1. Ag6Ga2Mg in C2/m: r2SCAN meta-GGA (remark: metallic, and in good metals electrons carry most of the heat) ratio of bulk to shear moduli (K/G) 4.41, longitudinal sound velocity v_L 3.66 km s⁻¹, shear wave velocity 1.53 km s⁻¹, mean acoustic wave velocity 1.73 km s⁻¹, Debye temperature (Θ_D) 199 K, lower limit of lattice thermal conductivity 0.56 W/mK
2. BCuSSe in Cc: r2SCAN meta-GGA ratio of bulk to shear moduli (K/G) 1.80, longitudinal sound velocity v_L 6.17 km s⁻¹, shear wave velocity 3.48 km s⁻¹, mean acoustic wave velocity 3.88 km s⁻¹, Debye temperature (Θ_D) 464 K, lower limit of lattice thermal conductivity 1.2 W/mK
3. Al5Ru6Sc in Immm: r2SCAN meta-GGA (remark: metallic, and in good metals electrons carry most of the heat) ratio of bulk to shear moduli (K/G) 2.08, longitudinal sound velocity v_L 6.53 km s⁻¹, shear wave velocity 3.54 km s⁻¹, mean acoustic wave velocity 3.95 km s⁻¹, Debye temperature (Θ_D) 490 K, lower limit of lattice thermal conductivity 1.3 W/mK
4. BaCaSn in Pnma: r2SCAN meta-GGA ratio of bulk to shear moduli (K/G) 1.51, longitudinal sound velocity v_L 3.60 km s⁻¹, shear wave velocity 2.14 km s⁻¹, mean acoustic wave velocity 2.37 km s⁻¹, Debye temperature (Θ_D) 209 K, lower limit of lattice thermal conductivity 0.39 W/mK
5. Y2CrO6 in C2/c: r2SCAN meta-GGA ratio of bulk to shear moduli (K/G) 3.42, longitudinal sound velocity v_L 5.98 km s⁻¹, shear wave velocity 2.74 km s⁻¹, mean acoustic wave velocity 3.09 km s⁻¹, Debye temperature (Θ_D) 399 K, lower limit of lattice thermal conductivity 1.2 W/mK
6. Ag2InZn in P4/mmm: r2SCAN meta-GGA (remark: metallic, and in good metals electrons carry most of the heat) ratio of bulk to shear moduli (K/G) 4.45, longitudinal sound velocity v_L 3.39 km s⁻¹, shear wave velocity 1.41 km s⁻¹, mean acoustic wave velocity 1.59 km s⁻¹, Debye temperature (Θ_D) 182 K, lower limit of lattice thermal conductivity 0.51 W/mK
7. Bi2Mo3O12 in C2/c: r2SCAN meta-GGA ratio of bulk to shear moduli (K/G) 1.79, longitudinal sound velocity v_L 3.69 km s⁻¹, shear wave velocity 2.09 km s⁻¹, mean acoustic wave velocity 2.32 km s⁻¹, Debye temperature (Θ_D) 284 K, lower limit of lattice thermal conductivity 0.74 W/mK
8. Ba2In3Ni2 in C2/m: r2SCAN meta-GGA (remark: metallic, and in good metals electrons carry most of the heat) ratio of bulk to shear moduli (K/G) 2.30, longitudinal sound velocity v_L 3.39 km s⁻¹, shear wave velocity 1.78 km s⁻¹, mean acoustic wave velocity 1.99 km s⁻¹, Debye temperature (Θ_D) 200 K, lower limit of lattice thermal conductivity 0.44 W/mK
9. AuSnY2 in P2_1/m: r2SCAN meta-GGA (remark: metallic, and in good metals electrons carry most of the heat) ratio of bulk to shear moduli (K/G) 2.13, longitudinal sound velocity v_L 4.00 km s⁻¹, shear wave velocity 2.15 km s⁻¹, mean acoustic wave velocity 2.40 km s⁻¹, Debye temperature (Θ_D) 241 K, lower limit of lattice thermal conductivity 0.53 W/mK
10. GaPSnSr2 in P2_1/m: r2SCAN+rVV10 ratio of bulk to shear moduli (K/G) 1.60, longitudinal sound velocity v_L 3.97 km s⁻¹, shear wave velocity 2.32 km s⁻¹, mean acoustic wave velocity 2.57 km s⁻¹, Debye temperature (Θ_D) 246 K, lower limit of lattice thermal conductivity 0.49 W/mK
11. AgBPt in R-3m: r2SCAN meta-GGA (remark: metallic, and in good metals electrons carry most of the heat) ratio of bulk to shear moduli (K/G) 2.89, longitudinal sound velocity v_L 3.78 km s⁻¹, shear wave velocity 1.84 km s⁻¹, mean acoustic wave velocity 2.07 km s⁻¹, Debye temperature (Θ_D) 257 K, lower limit of lattice thermal conductivity 0.72 W/mK
12. GeAs2Te4 in R-3m: r2SCAN+rVV10 ratio of bulk to shear moduli (K/G) 1.42, longitudinal sound velocity v_L 3.50 km s⁻¹, shear wave velocity 2.11 km s⁻¹, mean acoustic wave velocity 2.33 km s⁻¹, Debye temperature (Θ_D) 230 K, lower limit of lattice thermal conductivity 0.47 W/mK
13. ScHfRu2 in P4/mmm: r2SCAN meta-GGA (remark: metallic, and in good metals electrons carry most of the heat) ratio of bulk to shear moduli (K/G) 2.05, longitudinal sound velocity v_L 5.28 km s⁻¹, shear wave velocity 2.87 km s⁻¹, mean acoustic wave velocity 3.20 km s⁻¹, Debye temperature (Θ_D) 374 K, lower limit of lattice thermal conductivity 0.94 W/mK
14. Cu3Mn4O12 in Im-3: r2SCAN+U ratio of bulk to shear moduli (K/G) 1.87, longitudinal sound velocity v_L 8.16 km s⁻¹, shear wave velocity 4.56 km s⁻¹, mean acoustic wave velocity 5.08 km s⁻¹, Debye temperature (Θ_D) 714 K, lower limit of lattice thermal conductivity 2.1 W/mK
15. Ba7InO2Sb2 in I4/mmm: r2SCAN+rVV10 (remark: metallic, and in good metals electrons carry most of the heat) ratio of bulk to shear moduli (K/G) 1.78, longitudinal sound velocity v_L 3.50 km s⁻¹, shear wave velocity 1.98 km s⁻¹, mean acoustic wave velocity 2.20 km s⁻¹, Debye temperature (Θ_D) 201 K, lower limit of lattice thermal conductivity 0.39 W/mK
16. C8H6Br2Cl2CuN4 in P2_1/c: r2SCAN+rVV10 ratio of bulk to shear moduli (K/G) 1.91, longitudinal sound velocity v_L 3.28 km s⁻¹, shear wave velocity 1.82 km s⁻¹, mean acoustic wave velocity 2.02 km s⁻¹, Debye temperature (Θ_D) 255 K, lower limit of lattice thermal conductivity 0.69 W/mK
17. V2W2Mo3 in C2/m: r2SCAN meta-GGA (remark: metallic, and in good metals electrons carry most of the heat) ratio of bulk to shear moduli (K/G) 2.34, longitudinal sound velocity v_L 5.91 km s⁻¹, shear wave velocity 3.08 km s⁻¹, mean acoustic wave velocity 3.45 km s⁻¹, Debye temperature (Θ_D) 416 K, lower limit of lattice thermal conductivity 1.1 W/mK
18. PtRhSr in Imma: r2SCAN meta-GGA (remark: metallic, and in good metals electrons carry most of the heat) ratio of bulk to shear moduli (K/G) 2.16, longitudinal sound velocity v_L 4.33 km s⁻¹, shear wave velocity 2.32 km s⁻¹, mean acoustic wave velocity 2.59 km s⁻¹, Debye temperature (Θ_D) 287 K, lower limit of lattice thermal conductivity 0.69 W/mK
19. La5GeSe4 in I4/m: r2SCAN+rVV10 (remark: metallic, and in good metals electrons carry most of the heat) ratio of bulk to shear moduli (K/G) 1.84, longitudinal sound velocity v_L 4.44 km s⁻¹, shear wave velocity 2.49 km s⁻¹, mean acoustic wave velocity 2.77 km s⁻¹, Debye temperature (Θ_D) 270 K, lower limit of lattice thermal conductivity 0.56 W/mK
20. EuPd2Si2 in I4/mmm: r2SCAN meta-GGA (remark: metallic, and in good metals electrons carry most of the heat) ratio of bulk to shear moduli (K/G) 2.28, longitudinal sound velocity v_L 4.83 km s⁻¹, shear wave velocity 2.54 km s⁻¹, mean acoustic wave velocity 2.84 km s⁻¹, Debye temperature (Θ_D) 324 K, lower limit of lattice thermal conductivity 0.81 W/mK; vs experimental value: Debye temperature = 215 K (Mössbauer derived; crystalline, high temperature region, 151Eu Mössbauer)
21. Ba2CoO6Sb in I4/mmm: r2SCAN+U ratio of bulk to shear moduli (K/G) 1.51, longitudinal sound velocity v_L 6.00 km s⁻¹, shear wave velocity 3.56 km s⁻¹, mean acoustic wave velocity 3.94 km s⁻¹, Debye temperature (Θ_D) 495 K, lower limit of lattice thermal conductivity 1.3 W/mK
22. AuBa2HfSe5 in Cmc2_1: r2SCAN+rVV10 (remark: metallic, and in good metals electrons carry most of the heat) ratio of bulk to shear moduli (K/G) 2.32, longitudinal sound velocity v_L 3.13 km s⁻¹, shear wave velocity 1.64 km s⁻¹, mean acoustic wave velocity 1.83 km s⁻¹, Debye temperature (Θ_D) 180 K, lower limit of lattice thermal conductivity 0.39 W/mK
23. BiS2Sc in P2/c: r2SCAN+rVV10 (remark: metallic, and in good metals electrons carry most of the heat) ratio of bulk to shear moduli (K/G) 3.50, longitudinal sound velocity v_L 4.15 km s⁻¹, shear wave velocity 1.89 km s⁻¹, mean acoustic wave velocity 2.13 km s⁻¹, Debye temperature (Θ_D) 219 K, lower limit of lattice thermal conductivity 0.52 W/mK
24. La2AgGa7 in P-4m2: r2SCAN meta-GGA (remark: metallic, and in good metals electrons carry most of the heat) ratio of bulk to shear moduli (K/G) 1.95, longitudinal sound velocity v_L 4.28 km s⁻¹, shear wave velocity 2.36 km s⁻¹, mean acoustic wave velocity 2.63 km s⁻¹, Debye temperature (Θ_D) 287 K, lower limit of lattice thermal conductivity 0.67 W/mK
25. Ba2GaMg in Cmcm: r2SCAN meta-GGA (remark: metallic, and in good metals electrons carry most of the heat) ratio of bulk to shear moduli (K/G) 1.71, longitudinal sound velocity v_L 3.09 km s⁻¹, shear wave velocity 1.78 km s⁻¹, mean acoustic wave velocity 1.97 km s⁻¹, Debye temperature (Θ_D) 179 K, lower limit of lattice thermal conductivity 0.34 W/mK
26. Ni5Zn4Ga in P4/mmm: r2SCAN meta-GGA (remark: metallic, and in good metals electrons carry most of the heat) ratio of bulk to shear moduli (K/G) 2.78, longitudinal sound velocity v_L 5.33 km s⁻¹, shear wave velocity 2.63 km s⁻¹, mean acoustic wave velocity 2.95 km s⁻¹, Debye temperature (Θ_D) 388 K, lower limit of lattice thermal conductivity 1.1 W/mK
27. MgAgAu in Cmcm: r2SCAN meta-GGA (remark: metallic, and in good metals electrons carry most of the heat) ratio of bulk to shear moduli (K/G) 3.09, longitudinal sound velocity v_L 3.65 km s⁻¹, shear wave velocity 1.74 km s⁻¹, mean acoustic wave velocity 1.95 km s⁻¹, Debye temperature (Θ_D) 225 K, lower limit of lattice thermal conductivity 0.59 W/mK
28. La3Co2Ge7 in Cmmm: r2SCAN meta-GGA (remark: metallic, and in good metals electrons carry most of the heat) ratio of bulk to shear moduli (K/G) 1.71, longitudinal sound velocity v_L 4.71 km s⁻¹, shear wave velocity 2.70 km s⁻¹, mean acoustic wave velocity 3.00 km s⁻¹, Debye temperature (Θ_D) 329 K, lower limit of lattice thermal conductivity 0.76 W/mK
29. C14H10CdN12S2 in P2_1/c: r2SCAN+rVV10 ratio of bulk to shear moduli (K/G) 2.40, longitudinal sound velocity v_L 3.66 km s⁻¹, shear wave velocity 1.90 km s⁻¹, mean acoustic wave velocity 2.12 km s⁻¹, Debye temperature (Θ_D) 281 K, lower limit of lattice thermal conductivity 0.82 W/mK
30. C18H28Br2 in P-1: r2SCAN+rVV10 ratio of bulk to shear moduli (K/G) 2.18, longitudinal sound velocity v_L 3.56 km s⁻¹, shear wave velocity 1.90 km s⁻¹, mean acoustic wave velocity 2.12 km s⁻¹, Debye temperature (Θ_D) 307 K, lower limit of lattice thermal conductivity 0.97 W/mK
31. B6Mg4O12S in I-43m: r2SCAN meta-GGA ratio of bulk to shear moduli (K/G) 2.23, longitudinal sound velocity v_L 9.97 km s⁻¹, shear wave velocity 5.28 km s⁻¹, mean acoustic wave velocity 5.90 km s⁻¹, Debye temperature (Θ_D) 820 K, lower limit of lattice thermal conductivity 2.5 W/mK
32. Ca2LaCu2Al7 in R-3m: r2SCAN meta-GGA (remark: metallic, and in good metals electrons carry most of the heat) ratio of bulk to shear moduli (K/G) 1.39, longitudinal sound velocity v_L 6.23 km s⁻¹, shear wave velocity 3.78 km s⁻¹, mean acoustic wave velocity 4.18 km s⁻¹, Debye temperature (Θ_D) 463 K, lower limit of lattice thermal conductivity 1.1 W/mK